weberite-type InMgAg2F7, hole carriers by HSE06+SOC (remark: The holes are so heavy that they may hop rather than move in bands, which the calculation assumes) => Seebeck coefficient at 300 K (doping 1e+18 per cm³) 838 μV/K, Seebeck coefficient at 300 K (doping 1e+19 per cm³) 640 μV/K, Seebeck coefficient at 300 K (doping 1e+20 per cm³) 441 μV/K, Seebeck coefficient at 300 K (doping 1e+21 per cm³) 242 μV/K
monoclinic BiCsO2 (C2/c), hole carriers by HSE06+SOC => Seebeck coefficient at 900 K (doping 1e+18 per cm³) 786 μV/K, Seebeck coefficient at 900 K (doping 1e+19 per cm³) 588 μV/K, Seebeck coefficient at 900 K (doping 1e+20 per cm³) 389 μV/K, Seebeck coefficient at 900 K (doping 1e+21 per cm³) 191 μV/K
CuMn2InSe4 (I-42m) by r²SCAN+rVV10 and HSE06 (remark: signs depend on the cell's orientation) => piezoelectric stress coefficient (e14) 0.10 C/m², piezoelectric stress coefficient (e36) 0.14 C/m²
monoclinic ordered Hg0.5Zn0.5Te (Cm) by HSE06+SOC => undoped Seebeck coefficient with scattering by density of states (600 K) -613 μV/K, undoped Seebeck coefficient with scattering by density of states (900 K) -406 μV/K
orthorhombic FeOF (Pmn2_1) by r²SCAN+U (remark: without LO-TO splitting) => highest zone-center phonon 734 cm⁻¹
triclinic In2SiS3 (P-1), hole carriers by r²SCAN+SOC (remark: The undoped crystal's own electrons and holes change the coefficient by 10 μV/K or more up to 10¹⁸ per cm³ at 900 K, and the second set's often at heavier doping and lower temperature too. Those values hang on the gap, and on giving electrons and holes the same relaxation time. r2SCAN usually makes a gap too narrow. HSE06 gives these bands a gap of 1.02 eV) => Seebeck coefficient at 600 K (doping 1e+18 per cm³) 534 μV/K, Seebeck coefficient at 600 K (doping 1e+19 per cm³) 338 μV/K, Seebeck coefficient at 600 K (doping 1e+20 per cm³) 150 μV/K, Seebeck coefficient at 600 K (doping 1e+21 per cm³) 36 μV/K
monoclinic BiYO4 (P2/c) by r²SCAN+SOC (remark: The undoped crystal's own electrons and holes change the coefficient by 10 μV/K or more up to 10¹⁸ per cm³ at 900 K, and the second set's often at heavier doping and lower temperature too. Those values hang on the gap, and on giving electrons and holes the same relaxation time. r2SCAN usually makes a gap too narrow. HSE06 gives these bands a gap of 2.20 eV) => undoped conductivity over relaxation time (best conducting, 900 K) 0.0082 ×10¹⁸ per Ω m s, undoped conductivity over relaxation time (second, 900 K) 0.0051 ×10¹⁸ per Ω m s, undoped conductivity over relaxation time (third, 900 K) 0.0046 ×10¹⁸ per Ω m s
Cu4FeGe2S7 (C2), at 300 K by r2SCAN meta-GGA => lattice thermal conductivity (a) 7.4 W/(m K), lattice thermal conductivity (b) 7.0 W/(m K), lattice thermal conductivity (c) 7.2 W/(m K)